Computed values

| Crystal | Space group | System | Theory | Remark | Result |
|---|---|---|---|---|---|
| HfZrO4 | Pc | C on O's site next to La on Hf's site, polar orthorhombic phase, Hf and Zr in alternate (001) planes, charge +1, at a 4-fold site of O, C1 symmetry, local vibrational mode: the only one | PBEsol at r2SCAN's lattice | its lab check passed, but had no case like this | harmonic wavenumber 881 cm-1 |
| diffusion of W along the Σ11 (113)[1-10] symmetric tilt GB in fcc Ir | - | - | PBEsol | the same calculation in r2SCAN missed its lab check | migration barrier of the pair of substitutional W and a vacancy on Ir sites (along [1-10]) 1.47 eV; migration barrier of the pair of substitutional W and a vacancy on Ir sites (along [33-2]) 2.86 eV |
| monoclinic zirconia | #14 | point defect Cr_Zr, charge -1, spin 3/2, about C1 symmetry, nucleus: Zr with 7 O at 2.05 to 2.31 Å, 3.3 Å from the atom with the most spin | HSE06 | hardly checked against measurements for such a metal; the isotropic part is numerically unsure by about 3 MHz; the isotropic part lacks core polarization | principal ⁹¹Zr hyperfine value (smallest in size) -2.10 MHz; principal ⁹¹Zr hyperfine value (middle in size) -2.49 MHz; principal ⁹¹Zr hyperfine value (largest in size) -3.28 MHz |
| indium zinc oxide (amorphous, 1 In per 5 Zn) | - | O atom (of a hydroxyl; neighbours Zn at 1.95 Å (which has 4 O), Zn at 2.07 Å (4 O), Zn at 2.17 Å (4 O); H at 1.011 Å; 1.01 Å from the defect) at interstitial H (charge +1; as a hydroxyl; nearest metals Zn at 2.3 Å, Zn at 2.4 Å, Zn at 2.8 Å, Zn at 2.8 Å and Zn at 2.8 Å) | HSE06 ΔSCF on r2SCAN geometries | a learned potential made the glass; without the cell's charged background, about 0.2 eV higher per unit of positive charge | core-level O 1s binding-energy shift (relative to its element's mean in the defect-free film) 1.41 eV |
| (111) face of bare rhodium | - | ordered monolayer of the amine C4H11N (R-NH2 → RNH2*, R = butyl), molecules packed at 4.02 per nm², 1 to a cell | rev-vdW-DF2 | this kind of calculation missed its lab check; such tilts were far too large | tilt of the tails from the surface normal 54 degrees |
| clean β-Si3N4(0001) surface | - | C atom (bonded to 3 H and N; C-N 1.50 Å; one of 3 alike) of intact adsorbed Hf(NEtMe)4, at a coverage of 0.67/nm² | HSE06 ΔSCF on r2SCAN+rVV10 geometries | its lab check passed, but had no case like this; the surface is metastable, as it has a lower form; partly dissociated, with a bond stretched by over 18% | core-level C 1s binding energy (from the vacuum level of the adsorbate-free surface, calibrated to one measured line) 291.18 eV |
| adsorbed C atom on Si-terminated tetragonal WSi2(112) in the presence of preadsorbed O (12.1 atoms nm⁻²) | - | periodic surface cell of 1.24 square nanometres | RPBE//rev-vdW-DF2 | the same calculation in rev-vdW-DF2 missed its lab check on clean surfaces; the surface itself rearranges; the layer rearranges into a higher form than its reference, and a lower one may exist; may include a further rebuilding of the surface | formation energy (against CH4(g) and H2(g)) 2.62 eV; change in adsorption energy from the clean surface (positive if weaker) 0.16 eV |
| amorphous In-Ga-Zn-O (In:Ga:Zn = 3:2:1) | - | O atom (bonded to 2 Ga and 1 Zn; 3.41 Å from the defect) at an O vacancy (charge +2; the missing O was bonded to 1 In, 1 Ga and 2 Zn; nearest metals Ga at 2.3 Å, Zn at 2.3 Å, Zn at 2.5 Å, In at 2.6 Å and Zn at 3.1 Å) | HSE06 on r2SCAN geometries | such values missed their lab check; a learned potential made the glass | quadrupole coupling C_Q of ¹⁷O 5.62 MHz |
| amorphous In-Ga-Zn oxide (In:Ga:Zn = 4:1:1) | - | O atom (bonded to 3 In and 1 Zn; 3.01 Å from the defect) at an O vacancy (charge 0; the missing O was bonded to 3 In; nearest metals In at 1.5 Å, In at 2.3 Å, In at 2.8 Å, In at 3.8 Å and In at 3.9 Å) | HSE06 on r2SCAN geometries | such values missed their lab check; a learned potential made the glass; includes a lasting rearrangement of the glass | quadrupole coupling C_Q of ¹⁷O 2.24 MHz |
| otherwise clean Ge(001)-2×1 with an in-plane strain of +1.5% | - | reaction SiH3* → SiH2* + H* (decomposition of an adsorbed fragment; the group's H moves to a surface Ge atom that is three or more bonds from its site, and its Si atom bonds to a surface Ge atom that is two bonds from its site) at the two atoms of one dimer (Ge-SiH3 and Ge-H), 2.64 nm² simulation cell | HSE06-D3(BJ)//r2SCAN+rVV10 | r2SCAN+rVV10 missed its lab check on barriers; a lower path may exist; other bonds change too; the products lie above the transition state; the saddle covers only part of the step | activation barrier 1.50 eV |
| W on Si's site near the interface of SiO2 on Si(001) (model 3) | - | distance to interface 2 = 1.4 Å, in a-SiO2, O coordination number 4 | HSE06 | one site in one model | net spin moment (charge state +1) 1 μB; length of the W atom's shortest bond, to O (charge state +1) 1.809 Å; intrinsic atomic orbital (IAO) charge of the W atom (charge state +1) 1.86 e; largest Hirshfeld spin of one atom, on W (charge state +1) 0.74 μB |
| amorphous InGaZnO4 slab bearing 6.9 OH per square nanometer of surface | - | band of the Al-O stretch of O bonded to Al, Ga and In (mixed with the In-O stretch of O bonded to Al, Ga and In; the lower in wavenumber of 2 such; one mode per cell) at the reacting site after the step O-H* + O-AlMe2* → (O)2AlMe* + CH4 (earlier: AlMe3 monomer binds at O-H and loses Me as CH4), slab model with a cell area of 1.2 nm² | r2SCAN+rVV10 | one small patch, and a learned potential made the glass; the product may have lower forms | mean length of the stretching bonds 1.828 Å |
| IrAl | #221 | migration of the bromine interstitial, p(HBr) = p(H2) = 1 bar, assuming a dilute solution and no compound formation | r2SCAN+rVV10 + harmonic transition-state theory on rescaled r2SCAN geometries and vibrations | not checked against measurements; the real crystal is probably full of vacancies, unlike this ideal one; the small cell strains the interstitial, raising its energy; the small cell strains the saddle, raising its energy | log10 of the permeability in atoms/(m s) (100 °C) -153.9; log10 of the permeability in atoms/(m s) (400 °C) -77.8; log10 of the permeability in atoms/(m s) (800 °C) -42.4 |
| monoclinic-phase WO3(001) without adsorbates | - | recoil ejection of WO from the surface, COM kick to WO along the outward normal, E_recoil = 13.67 eV, 5 W-O bonds to slab, group's W at depth 1.65 Å from topmost atom, A_cell = 1.08 nm², T = 0 K, one run | r2SCAN molecular dynamics | may be off, as the trajectory didn't conserve energy well | gain in potential energy (at 15.33 fs) 1.67 eV; gain in potential energy (at 31.24 fs) 4.01 eV; gain in potential energy (at 52.18 fs) 5.06 eV; gain in potential energy (at 80.25 fs) 7.36 eV; gain in potential energy (at 107.25 fs) 7.57 eV; gain in potential energy (at 137.25 fs) 8.77 eV |
| H* release from Mo((CH3)3CN)2(N(CH3)2)2* to form Mo((CH3)3CN)2(CH3NCH2)(N(CH3)2)* on Mo(321) bearing a coadsorbed B layer of 16.2 atoms per nm² | - | periodic surface cell of 1.67 square nanometres | rev-vdW-DF2 | this method missed its lab check on clean surfaces' barriers; the barrier may be far too high, as the path may not begin at the reactant's lowest pose; only an estimate, as no saddle converged | energy of the transition state relative to the gas-phase reactant -2.69 eV |
| rutile GeO2 (P42/mnm) with a 2.08% W fraction on the Ge sublattice (7.5×10²⁰ cm⁻³) | - | neutral dopant array, unrelaxed cell (undoped r2SCAN lattice), site symmetry mmm, SOC off | r2SCAN | not checked against measurements; another form is close in energy, and other methods may prefer it; dopant states pin the Fermi level, so the carrier count is an estimate | Fermi level above the conduction band edge (undoped host with as many electrons in rigid bands) 0.246 eV; density of states at the Fermi level (undoped host with as many electrons in rigid bands) 5.3e+20 per eV per cm³ |